Calculated properties

According to r2SCAN meta-GGA, an O atom (bonded to 1 In and 3 Ga; 2.62 Å from the defect) at an O vacancy holding two H (charge +2; as one H on metal and a hydroxyl; the missing O was bonded to 2 In, 1 Ga and 1 Zn; nearest metals In at 2.0 Å, Zn at 2.1 Å, Ga at 2.3 Å, In at 2.8 Å and Zn at 3.2 Å) in am-InGaZnO4 (remark: such values missed their lab check; a learned potential made the glass) has an electric quadrupole coupling constant C_Q of the O-17 nucleus of 2.58 MHz and an asymmetry parameter of the nuclear quadrupole interaction of 0.68.
At the rev-vdW-DF2 level, adsorbed CH3C(O)CC(CH3)O on Ir(211) shows a nearest-neighbour O_ads–Ir_surf distance of 2.02 Å, a nearest-neighbour C_ads–Ir_surf distance of 2.00 Å, a longest carbon-carbon bond length in the adsorbate of 1.51 Å and a C–O bond length in the adsorbate of 1.29 Å.
According to harmonic transition-state theory on rev-vdW-DF2, the reaction CHCHCHCHCCC* → CCHCHCHCCC* + H* on Mo(110) (remark: this method missed its lab check on barriers) has a log10 of the forward rate coefficient in s⁻¹ at 200 °C of 9.8, a log10 of the forward rate coefficient in s⁻¹ at 300 °C of 10.4, a log10 of the forward rate coefficient in s⁻¹ at 400 °C of 10.9 and a 300 °C reverse rate constant per site at unit coverages, log10(k/s⁻¹) of 5.7.
According to RPBE//PBE0-D3(BJ), the gas-phase reaction Ru(hfac)2(CO)2 → Ru(hfac)(CO)2 + hfac (hfac: hexafluoroacetylacetonate) (remark: not checked against measurements) has a 298 K enthalpy of reaction of 263.9 kJ mol⁻¹.
According to DFT (PBEsol), body-centered cubic lithium metal has a unit cell dimension a of 3.434 Å. Measurements on Li (Im-3m) find a = 3.491 Å.
According to CCSD(T)//ωB97X-D3(BJ), the gas-phase dissociative electron attachment e⁻ + Mo(O)MeCl → MoMeCl + O⁻ (remark: not checked against measurements; some of this molecule's thresholds have a large triples correction) has a thermochemical threshold at 0 K of 5.42 eV.
At the DD-PBE0 level, H interstitial in amorphous In-Ga-Zn-O (In:Ga:Zn = 3:1:2) (remark: a learned potential made the glass; not checked against measurements) shows a std. dev. among sites of the +1/-1 transition energy level (only hydride sites kept for q = -1) of 0.21 eV.
According to HSE06 on r2SCAN geometries, an In atom (bonded to 6 O; 2.95 Å from the defect) at interstitial H (charge -1; as a hydroxyl; nearest metals Zn at 2.4 Å, In at 2.6 Å, In at 2.6 Å, In at 3.0 Å and In at 3.0 Å) in amorphous oxide with a metal composition of In:Ga:Zn = 4:2:3 (remark: such values missed their lab check, which had only other elements; a learned potential made the glass; it may ionize in a larger cell; metals trap two of the electrons, and in HSE06 such forms are almost never as stable as charge +1; includes a lasting rearrangement of the glass; the sign means little, as η is near 1) has a ¹¹⁵In quadrupolar coupling constant C_Q of 67 MHz.
At the rev-vdW-DF2 level, the reaction Si(CH3)(N(C(CH3)(NCH3))(CH3))* → Me-amd* + SiCH3* on Ru(0001) (Me-amd: N,N'-dimethylacetamidinate) (remark: this method missed its lab check) shows an ETS − EIS, with the adsorbed reactant as initial state of 0.31 eV.
According to PBEsol ΔSCF on r2SCAN+rVV10 geometries, a surface O atom (bonded to H and Al, and to B of the adsorbate; 0.2 Å below the adsorbate-free surface's top heavy atom) beside intact adsorbed BF3 on OH-terminated amorphous Al2O3 (7.2 OH nm⁻²) (coverage = 0.90/nm2) (remark: its lab check passed, but had no case like this; one small patch, and a learned potential made the glass; the surface is metastable, as it has a lower form; a bond of the surface opens) has an O 1s binding energy (referenced to the vacuum level of the adsorbate-free surface, calibrated to one measured line) of 538.95 eV and a XPS chemical shift of O 1s from the substrate component of 2.90 eV.
At the optB88-vdW//r2SCAN+rVV10 level, the reaction Ru(dmbd)(CO)3 → Ru(dmbd)(CO)2* + CO* (Ru(dmbd)(CO)3 = tricarbonyl(2,3-dimethylbutadiene)ruthenium) on clean TiN (100) facet (1.16 nm² surface unit cell) (remark: r2SCAN+rVV10 missed its lab check on barriers) shows a ΔE‡ (from the adsorbed state) of 0.68 eV and an ETS − E(separated reactants) of -0.84 eV.
At the one-shot HSE06 on r2SCAN+rVV10 orbitals and geometries level, a free-standing (001) slab of polar orthorhombic (Pca21) Hf0.5Zr0.5O2 with 6 cation layers (c-axis polarization, plane-by-plane Hf/Zr alternation, 1 extra Cl⁻ on the + surface and as many extra H⁺ on the − surface per 26 Å² cell) (remark: not checked against measurements; sensitive to the arrangement of H; the k-mesh can miss a band edge) shows an ionisation energy EI on the P+ side of 7.56 eV, an ionisation potential at the negatively polarised face of 7.14 eV, an electron affinity of the positive polar surface of 2.86 eV, an Eea (negatively polarised face) of 2.44 eV and a theoretical band gap Eg (counting any surface states) of 4.70 eV.
At the DFT (PBEsol) level, chemical (antisite) disorder in pentatungsten trisilicide (No. 140) (S_LRO = 0.76, versus 1 for the ordered crystal and 0 for random site occupancy) shows a d_min(Si–Si) of 2.36 Å, a smallest separation between any silicon atom and its nearest tungsten neighbour of 2.40 Å and a d_min(W–W) of 2.43 Å.
According to transition-state theory on r2SCAN+rVV10, the reaction O-[C4H12NSi]* + HfCp(NMe2)3 → O-Hf(C5H5)(NMe2)2* + [C4H12NSi]NMe2 (HfCp(NMe2)3 = (cyclopentadienyl)tris(dimethylamido)hafnium) at a full inhibitor layer of bis(dimethylamino)dimethylsilane (bound by SiMe2(NMe2)2 + H* → SiC4H12N* + C2H7N; 1.7 per nm²), less one molecule per cell, on amorphous HfO2 surface with an OH density of 6.7 nm⁻² (supercell area 1.19 nm², p_gas = 10 Pa) (remark: not checked against measurements; from a constrained structure, not a true saddle; one patch of a glass that a learned potential made; with estimated vibrations) has a log10 of net reaction events per site per second at 150 °C, disregarding competing reactions of -15.2, a log10 of net reaction events per site per second at 250 °C, disregarding competing reactions of -13.0 and a log10 of net reaction events per site per second at 350 °C, disregarding competing reactions of -12.1.
According to transition-state theory on r2SCAN+rVV10, the reaction O-H* + HfCl4 → O-HfCl3* + HCl on methyl-functionalized amorphous SiO2 (model of SiOCH) with 2.8 Si-CH3/nm² and 1.4 OH/nm² (supercell area 1.45 nm², p_gas = 10 Pa) (remark: this method missed its lab check on sticking probabilities; one patch of a glass that a learned potential made; the slab may have a lower form) has a log10 of net reaction events per site per second at 150 °C, disregarding competing reactions of 3.4, a log10 of net reaction events per site per second at 250 °C, disregarding competing reactions of 2.7, a log10 of net reaction events per site per second at 350 °C, disregarding competing reactions of 2.3 and a log10 of net reaction events per site per second at 450 °C, disregarding competing reactions of 1.9.
At the rev-vdW-DF2 level, HCHO* → CH2* + O* on the Si-terminated C54-TiSi2(111) surface shows a C–O distance in the transition state, breaking bond of 2.01 Å, an abs(ν_imag) at the TS, rigid slab of 426 cm^-1, a q_Bader(ads) at the TS of -1.80 e and a ZPE difference between transition state and initial state of -0.07 eV.
According to r2SCAN meta-GGA, a nearest-neighbor O_N–Mg_Si pair in beta-silicon nitride (No. 176) (most favourable atomic arrangement for each defect charge) (remark: its two charges lie on unlike sites or axes; not checked against measurements) has an acceptor level (0/-1) above Ev of 0.05 eV, a pressure coefficient of the (0/-1) transition level relative to the valence band maximum of -2 meV/GPa and a d[EC − ε(0/-1)]/dP of 16 meV/GPa.
At the r2SCAN-D4//ωB97X-D3(BJ) level, the gas-phase ligand-exchange reaction AlH(CH3)2 + SiH2Cl2 → AlH(CH3)Cl + SiH2ClCH3 (remark: not checked against measurements) shows an enthalpic barrier at 298 K from infinitely separated reactants along the singlet reaction path of 53.9 kJ mol⁻¹.
At the PW6B95-D3(BJ)//ωB97X-D3(BJ) level, the reactant complex of the gas-phase reaction MoH2Cp2 + B(OH)(OSiH3)2 → MoH(OB(OSiH3)2)Cp2 + H2 (singlet; second reactant: a molecular model of boron's hydroxyl; surface modeled: silica) (remark: not checked against measurements) shows a relative enthalpy ΔH at 298 K (isolated reactants taken as zero) of -34.9 kJ mol⁻¹.
At the ωB97M-V//ωB97X-D3(BJ) level, gaseous AlMe2(OSiMe3) (name: dimethyl(trimethylsiloxo)aluminium) (remark: not checked against measurements; the ion is at best metastable) shows an adiabatic electron affinity Eea of -0.11 eV and a vertical electron detachment energy of the anion of 0.78 eV.
According to ωB97M-V/SMD//B3LYP-D4 with 12 explicit outer waters, the aqueous equilibrium [Ge(OH)4] + Cl⁻ + H⁺ ⇌ [GeCl(OH)3] + H2O (remark: not checked against measurements, and ωB97M-V/SMD's mean absolute error on binding constants is 1.8 log units) has a log K at 25 °C of -2.9 and a standard reaction free energy ΔG° at 25 °C of 16.5 kJ mol⁻¹.
According to r2SCAN+rVV10, MoCl5 adsorbed on a full inhibitor layer of butanoic acid (bound by nPrCOOH → C4H7O* + O* + ½ H2; 4.0 per nm²) on bare (110) face of tungsten (1.48 nm² surface unit cell) (remark: not checked against measurements) has a ΔE_ads for the molecularly adsorbed state (negative = stable) of -1.86 eV.
According to DFT (PBEsol), the clean GaAs(110) surface with an adsorbed Ag_4 cluster (without surface reaction) (remark: the same calculation in r2SCAN+rVV10 missed its lab check; the flat form isn't level) has an energy of the heaped or upright form less the flat-lying form of 1.13 eV.
At the ωB97M-V/SMD//B3LYP-D4 level, the first transition state in the aqueous cleavage of the In-O bond of In(OH)2(H2O)-OSn(OH)3 (a cluster model of an oxide of In, Ga, Zn or Sn, such as IGZO or ITO) by HCl (3 further explicit waters, etchant at 1 mol/L, its parts already together, a path on which the metal first binds the new group; at this point: In-Cl forms) shows an In-O WBO (bond to leaving group) of 0.41, an intrinsic atomic orbital (IAO) charge on the In center of 1.59 e, a q_IAO(leaving O) of -0.88 e and a Wiberg bond order of the In–Cl bond being formed of 0.17.